Computed values

Y7AlSi8O28 (C2) / PBE0 / cell volume per atom 12.5 A^3/atom
Zr$_{3}$Sn$_{2}$ON (P2/m) / r2SCAN / total magnetic moment per atom 0.00 μB per atom
Mg$_{2}$ZnN$_{2}$ (I4/mmm), ion: He, by: interstitial, directions: 1 / r2SCAN (on a learned potential's structures, which DFT didn't relax again where its forces were small, with any size correction from that potential's own relaxations) / lowest energy barrier for long-range migration of interstitial He 0.69 eV
nickel metavanadate (C2/m) / r2SCAN+U / mass density 3.79 g/cm³ / decomposition energy ΔE$_{d}$ (compound minus competing phases) 15 meV per atom
Nb$_{10}$NiSi$_{5}$ (I422) / r2SCAN / cell volume per atom 16.0 A^3/atom
BaCaSi (P$\bar{6}$2m) / HSE06 / theoretical band-gap energy 0.00 eV
K$_{2}$MgTe$_{2}$ (Ibam) / HSE06 / theoretical band-gap energy 3.16 eV
NiNb$_{4}$Se$_{8}$ (P6$_{3}$/mmc) / r2SCAN (remark: with most of the surface rearranged) / elongation of the crystal's equilibrium form 1 / flatness of the minimum-surface-energy crystal shape 2.15 / percentage area of the main crystallographic form in the equilibrium habit 45 % / average surface energy γ$_{avg}$ of the Wulff particle 0.63 J/m^2 / E$_{form}$ (5 nm NP) -0.841 eV atom⁻¹ / Wulff crystal sphericity 0.85
cobalt monoboride (Pnma) / r2SCAN / mass density 7.67 g/cm³ / decomposition energy ΔE$_{d}$ (compound minus competing phases) -126 meV per atom / energy of cohesion 5.72 eV atom⁻¹ / electronic density of states at the Fermi level N(E$_{F}$) 0.11 per eV per atom [observed: density = 7.25 g/cm³ (orthorhombic)]
Zr33PdAu11C30 (P31m) / r2SCAN / E$_{f}$ -0.85 eV atom⁻¹
Cs$_{2}$Pt$_{3}$In$_{5}$ (R$\bar{3}$m) / r2SCAN+rVV10 / mass density 8.16 g/cm³ / decomposition energy ΔE$_{d}$ (compound minus competing phases) 16 meV per atom / energy of cohesion 3.77 eV atom⁻¹ / electronic density of states at the Fermi level N(E$_{F}$) 0.22 per eV per atom
MgCoIr (Cmcm) / r2SCAN / total magnetic moment per atom 0.00 μB per atom
Li2Mo3Te4 (P-1), (110) surface / r2SCAN+rVV10 / γ$_{surf}$ 0.50 J/m^2
(10$\bar{1}$0) Ni$_{18}$SiSb$_{17}$ surface (P$\bar{6}$2m) / PET-MAD, on structures that it relaxed and DFT didn't (remark: on (10−10), with the saddle 0.15 eV below the gas) / activation energy for dissociative chemisorption of H$_{2}$(g) (ML potential energies and geometries) 0.00 eV
ZnBe$_{3}$Te$_{4}$ (I$\bar{4}$2m) / r2SCAN+rVV10 / mass density 5.27 g/cm³ / decomposition energy ΔE$_{d}$ (compound minus competing phases) 10 meV per atom / energy of cohesion 3.39 eV atom⁻¹
YSi (Pnma) / r2SCAN / mass density 4.47 g/cm³ / decomposition energy ΔE$_{d}$ (compound minus competing phases) -78 meV per atom / energy of cohesion 5.30 eV atom⁻¹ / electronic density of states at the Fermi level N(E$_{F}$) 0.45 per eV per atom [observed: YSi (Cmcm): density = 4.53 g/cm³ (X-ray)]
(001) Hg$_{3}$(HF)$_{2}$(OH)$_{3}$F$_{3}$ surface (P2$_{1}$) / HSE06, as a correction to r2SCAN+rVV10 / ionization energy I from DFT-HSE06 9.20 eV / hybrid-functional (HSE06) electron affinity at the most stable facet 5.91 eV
manganese(II) iodide (P$\bar{3}$m1) / r2SCAN+rVV10 / E$_{exfol}$ 12.4 meV Å⁻²
Ni$_{26}$Bi$_{15}$S$_{16}$ (P1) / r2SCAN+rVV10 / total magnetic moment per atom 0.00 μB per atom
K$_{2}$Ba$_{5}$Nb$_{8}$O$_{26}$ (C2/m) / r2SCAN / average surface energy γ$_{avg}$ of the Wulff particle 0.27 J/m^2 / percentage area of the main crystallographic form in the equilibrium habit 81 % / flatness of the minimum-surface-energy crystal shape 7.29 / elongation of the crystal's equilibrium form 1.04 / E$_{form}$ (5 nm NP) -2.963 eV atom⁻¹
OsIr$_{2}$ (Immm) / r2SCAN+rVV10 / total magnetic moment per atom 0.00 μB per atom
CsGdF$_{4}$ (P2$_{1}$/m) / r2SCAN / mass density 5.25 g/cm³ / decomposition energy ΔE$_{d}$ (compound minus competing phases) 16 meV per atom / energy of cohesion 5.29 eV atom⁻¹
NaHf$_{5}$Ge$_{5}$Sb$_{5}$ (P4/nmm) / r2SCAN+rVV10 / average surface energy γ$_{avg}$ of the Wulff particle 0.67 J/m^2 / percentage area of the main crystallographic form in the equilibrium habit 67 % / flatness of the minimum-surface-energy crystal shape 4.11 / elongation of the crystal's equilibrium form 1 / Wulff crystal sphericity 0.67 / E$_{form}$ (5 nm NP) -0.378 eV atom⁻¹
CaY$_{3}$CuAu$_{3}$Si$_{4}$ (C2/m) / r2SCAN / B$_{0}$ 97 GPa
Cr$_{3}$C$_{6}$Te$_{4}$ (P$\bar{3}$m1) / r2SCAN / mass density 4.81 g/cm³ / decomposition energy ΔE$_{d}$ (compound minus competing phases) 54 meV per atom / energy of cohesion 5.21 eV atom⁻¹ / electronic density of states at the Fermi level N(E$_{F}$) 0.18 per eV per atom
Li$_{2}$Ba(O$_{2}$)$_{2}$ (C2/c) / HSE06 / E$_{f}$ -1.56 eV atom⁻¹
(110) Ni$_{5}$Zn$_{8}$ surface (I$\bar{4}$3m) / RPBE (remark: relaxed again to a volume 8% larger than its try's) / DFT (RPBE) adsorption energy for O* 0.26 eV
CaAl$_{2}$SiO$_{6}$ (P2$_{1}$/c) / HSE06 / theoretical band-gap energy 6.77 eV
Sc$_{3}$HfC$_{2}$ (R$\bar{3}$m) / r2SCAN / B$_{0}$ 102 GPa
(10$\bar{1}$1) Y$_{7}$CdGa$_{16}$ surface (P6/mmm), alternative slab cut / r2SCAN / γ$_{surf}$ 1.07 J/m^2
Zr$_{8}$GeSi$_{7}$ (Pm) / PBEsol / mean formation energy of a set of vacancies 2.43 eV
Er3NiPd (R3), interstitial H / r2SCAN (remark: 4f moments left out) / binding energy E$_{b}$ of one inserted H atom 1.05 eV / relaxation volume Ω$_{rel}$ of an interstitial hydrogen atom 0.5 Å^3 / change in total magnetization of the cell upon insertion of one H atom 0.00 μB